Simulation summary

Co2PtNi8 in C2/m
functional: EAM (force field)
wavenumber of the lowest-lying optical phonon at the Brillouin zone centre (negative if imaginary): 105.8 cm^-1